DFT results

| Formula | Symmetry | Case | Functional | Remark | Result |
|---|---|---|---|---|---|
| quartz (SiO2) | P3_221, #154 | germanium replacing silicon paired with an oxygen vacancy (GeSi–VO), net magnetization 1 μB (q = +1), 0 μB (q = 0), metastable geometry for q = 0 | r2SCAN + one-dimensional multiphonon theory with HSE06 coupling | one charge is never the lowest (negative U); such values missed their lab check badly, and real capture can be far faster | direct NMP hole capture cross section, 300 K, charge state 0 3.2e-17 cm² |
| β-Ga2O3 | - | magnesium replacing gallium paired with a gallium vacancy (MgGa–VGa), Ga sites with 4 O at avg. 1.84 Å and 6 O at avg. 2.00 Å, spin moment 1 μB for charge +1 and 2 μB for charge 0, metastable state at charges +1 and 0 | HISS + one-dimensional multiphonon theory with HSE06 coupling | the same atoms are lower as another defect; may be a broken-symmetry spin state; one charge is never the lowest (negative U); the pair isn't bound at some charges; the host also self-traps holes; from an extrapolated curve; such values missed their lab check badly, and real capture can be far faster | direct NMP hole capture cross section, 300 K, charge state 0 2.3e-15 cm² |
| HfZrO4 | Pc, #7 | scandium replacing hafnium paired with hydrogen in an interstitial position (Sc_Hf–H_i), spin state with total moment 0 μB for defect charge 0 and 1 μB for defect charge -1 | DD-r2SCAN + one-dimensional multiphonon theory with HSE06 coupling | one charge is never the lowest (negative U); from an extrapolated curve; such values missed their lab check badly, and real capture can be far faster | electron-capture cross section of the 0 charge state at 300 K, direct multiphonon process 7.4e-15 cm² |
| β-Si3N4 | - | oxygen replacing nitrogen paired with a nitrogen vacancy (ON–VN), at N sites with 3 Si neighbors (average 1.73 Å) and 3 Si neighbors (average 1.74 Å), spin moment 0 μB in the -2 charge state and 1 μB in the -3 charge state | HSE06 + one-dimensional multiphonon theory | the repulsion is overstated; such values missed their lab check badly, and real capture can be far faster | electron-capture cross section of the -2 charge state at 300 K, direct multiphonon process 4.4e-21 cm²; electron-capture cross section of the -2 charge state at 150 K, direct multiphonon process 1.3e-22 cm²; electron-capture cross section of the -2 charge state at 450 K, direct multiphonon process 2.3e-20 cm²; electron trapping coefficient at 300 K via direct multiphonon emission, trap charge state -2 prior to capture 6.1e-14 cm³/s; apparent activation energy for thermally activated electron capture, from σn(T) near 300 K, capture at charge -2 0.11 eV |
| wurtzite GaN | P63mc | S on N's site next to interstitial H, net spin 1 μB at charge +1 and 0 μB at charge 0, in a metastable form at charge +1 | r2SCAN + one-dimensional multiphonon theory with HSE06 coupling | one charge is never the lowest (negative U); the pair isn't bound at some charges; from an extrapolated curve; such values missed their lab check badly, and real capture can be far faster | direct NMP hole capture cross section, 300 K, charge state 0 8.6e-16 cm² |
| 4H-SiC | P6_3mc, #186 | sulfur replacing carbon paired with a carbon vacancy (SC–VC), hh configuration (hexagonal C site + hexagonal C site), total magnetic moment 1 μB for q = +1 and 0 μB for q = 0 | r2SCAN + one-dimensional multiphonon theory with HSE06 coupling | other routes probably dominate; such values missed their lab check badly, and real capture can be far faster | electron-capture cross section of the +1 charge state at 300 K, direct multiphonon process 1.8e-16 cm²; direct NMP hole capture cross section, 300 K, charge state 0 9.3e-18 cm² |
| monoclinic HfO2 | - | indium replacing hafnium paired with hydrogen in an interstitial position (In_Hf–H_i), net magnetization 1 μB (q = -1), 0 μB (q = -2), metastable geometry for q = -1 | r2SCAN + one-dimensional multiphonon theory with HSE06 coupling | one charge is never the lowest (negative U); the pair isn't bound at some charges; from an extrapolated curve; such values missed their lab check badly, and real capture can be far faster | electron-capture cross section of the -1 charge state at 300 K, direct multiphonon process 2.5e-18 cm² |
| anatase (TiO2) | - | iron replacing titanium (FeTi), spin state with total moment 5 μB for defect charge -1 and 4 μB for defect charge -2 | r2SCAN + one-dimensional multiphonon theory with HSE06 coupling | one charge would lose its carrier to a band; depends on the cell's size; such values missed their lab check badly, and real capture can be far faster | electron-capture cross section of the -1 charge state at 300 K, direct multiphonon process 1.4e-18 cm² |
| zinc-blende GaAs | F-43m, #216 | beryllium replacing gallium paired with a gallium vacancy (BeGa–VGa), spin state with total moment 2 μB for defect charge -2 and 1 μB for defect charge -3 | HSE06 + one-dimensional multiphonon theory | the pair isn't bound at some charges; from an extrapolated curve; other routes probably dominate; such values missed their lab check badly, and real capture can be far faster | electron-capture cross section of the -2 charge state at 300 K, direct multiphonon process 1.5e-20 cm²; electron-capture cross section of the -2 charge state at 150 K, direct multiphonon process 6.8e-23 cm²; electron-capture cross section of the -2 charge state at 450 K, direct multiphonon process 1.5e-19 cm²; electron trapping coefficient at 300 K via direct multiphonon emission, trap charge state -2 prior to capture 7.1e-13 cm³/s; apparent activation energy for thermally activated electron capture, from σn(T) near 300 K, capture at charge -2 0.17 eV |
| diamond cubic Si | - | fluorine in an interstitial position paired with oxygen in an interstitial position (F_i–O_i), net magnetization 1 μB (q = 0), 0 μB (q = -1), metastable geometry for q = 0 | r2SCAN + one-dimensional multiphonon theory with HSE06 coupling | one charge is never the lowest (negative U); from an extrapolated curve; near or past the s-wave limit, so it only shows fast capture; such values missed their lab check badly, and real capture can be far faster | direct NMP hole capture cross section, 300 K, charge state -1 2.1e-13 cm² |
| cubic Y2O3 | Ia-3, #206 | zinc replacing yttrium (ZnY), Y site surrounded by 6 O atoms averaging 2.28 Å away, m_tot(q = 0) = 1 μB, m_tot(q = -1) = 0 μB | r2SCAN + one-dimensional multiphonon theory with HSE06 coupling | the same atoms are lower as another defect; the host also self-traps holes; from an extrapolated curve; near or past the s-wave limit, so it only shows fast capture; such values missed their lab check badly, and real capture can be far faster | direct NMP hole capture cross section, 300 K, charge state -1 1.2e-14 cm² |
| InGaZnO4 | P2/m | Ga on Zn's site next to a vacancy of In, with its cations ordered, on the In site with 6 O neighbours at a mean 2.19 Å, net spin 2 μB at charge 0 and 1 μB at charge -1 | HSE06 + one-dimensional multiphonon theory | one charge is never the lowest (negative U); the same atoms are lower as another defect; the carrier changes its orbital on the way; from an extrapolated curve; such values missed their lab check badly, and real capture can be far faster | electron-capture cross section of the 0 charge state at 300 K, direct multiphonon process 1.1e-17 cm²; electron-capture cross section of the 0 charge state at 150 K, direct multiphonon process 2.4e-18 cm²; electron-capture cross section of the 0 charge state at 450 K, direct multiphonon process 2.7e-17 cm²; electron trapping coefficient at 300 K via direct multiphonon emission, trap charge state 0 prior to capture 2.5e-10 cm³/s; apparent activation energy for thermally activated electron capture, from σn(T) near 300 K, capture at charge 0 0.06 eV |